Computed values

With r2SCAN with semicore states, we obtain for a Ga atom (bonded to 5 O at 1.90 to 1.99 Å) in InGaZnO₄ (amorphous, quench rate = 3 K/ps) (quenched, defect-free, sample ID 8) (remark: such values missed their lab check; a learned potential made the glass) a ⁷¹Ga quadrupolar coupling constant C_Q of -13.2 MHz.
Calculations on a Ga atom (bonded to 4 O; 2.73 Å from the defect) at an O vacancy (charge +2; the missing O was bonded to 2 Ga and 1 Zn; nearest metals Ga at 1.8 Å, Zn at 2.0 Å, Ga at 2.7 Å, Zn at 3.0 Å and Zn at 3.5 Å) in amorphous InGaZnO_x (In/Ga/Zn molar ratio 1/3/6) with HSE06 on r2SCAN geometries (remark: such values missed their lab check; a learned potential made the glass; includes a lasting rearrangement of the glass) yield a ⁷¹Ga quadrupolar coupling constant C_Q of 22.4 MHz.
Calculations on a Ga atom (bonded to 5 O; to 4 O without the defect; 3.56 Å from the defect) at interstitial H (charge -1; as H on metal; nearest metals Zn at 1.8 Å, In at 1.9 Å, Zn at 2.5 Å, In at 2.7 Å and Ga at 3.3 Å) in amorphous In-Ga-Zn oxide (In:Ga:Zn = 3:1:2) with LAK on r2SCAN geometries (remark: such values missed their lab check; a learned potential made the glass; usually not the lowest form at this charge; includes a lasting rearrangement of the glass) yield a ⁷¹Ga quadrupolar coupling constant C_Q of 15.1 MHz.
With DFT (r2SCAN), we obtain for a Ga atom (bonded to 4 O at 1.82 to 1.94 Å) in amorphous InGaZnO_x (In/Ga/Zn molar ratio 2/3/1) (quenched, defect-free, sample ID 2) (remark: such values missed their lab check; a learned potential made the glass) a ⁷¹Ga quadrupolar coupling constant C_Q of -26.3 MHz and a ηQ of 0.59.
Calculations on a Ga atom (bonded to 5 O; 3.61 Å from the defect) at interstitial H (charge -1; as H on metal; nearest metals Ga at 1.6 Å, Ga at 2.0 Å, Ga at 2.8 Å, In at 3.2 Å and In at 3.2 Å) in amorphous In-Ga oxide (In:Ga = 1:1) with LAK on r2SCAN geometries (remark: such values missed their lab check; a learned potential made the glass; usually not the lowest form at this charge) yield a ⁷¹Ga quadrupolar coupling constant C_Q of 15.8 MHz.
Calculations on a Ga atom (bonded to 5 O at 1.85 to 2.24 Å) in amorphous InGaZnO_x (In/Ga/Zn molar ratio 1/3/2) (quenched, defect-free, sample ID 2) with r2SCAN with semicore states (remark: such values missed their lab check; a learned potential made the glass) yield a ⁷¹Ga quadrupolar coupling constant C_Q of -18.1 MHz.
With LAK on r2SCAN geometries, we obtain for a Ga atom (neighbours O at 1.92, 1.98, 1.99 and 2.02 Å; H at 1.61 Å; nearest metal Ga at 2.90 Å; 1.61 Å from the defect) at an O vacancy holding one H (charge -1; as H on metal; the missing O was bonded to 3 Ga; nearest metals Ga at 1.9 Å, Ga at 2.0 Å, Ga at 2.6 Å, Ga at 3.2 Å and Ga at 3.4 Å) in amorphous indium gallium oxide with an atomic In:Ga ratio of 1:5 (remark: such values missed their lab check; a learned potential made the glass; metals trap two of the electrons, and in HSE06 such forms are almost never as stable as charge +1; the sign means little, as η is near 1) a ⁷¹Ga quadrupolar coupling constant C_Q of 22.6 MHz and a ηQ of 0.94.
Calculations on a Ga atom (bonded to 4 O and 1 H; to 5 O without the defect; 1.77 Å from the defect) at an O vacancy holding one H (charge +1; as H on metal; the missing O was bonded to 3 Ga; nearest metals Ga at 1.7 Å, Ga at 1.9 Å, Ga at 2.5 Å, Ga at 3.1 Å and Ga at 3.5 Å) in Ga₂O₃ with an amorphous structure with LAK on r2SCAN geometries (remark: such values missed their lab check; a learned potential made the glass) yield a ⁷¹Ga quadrupolar coupling constant C_Q of -32.2 MHz.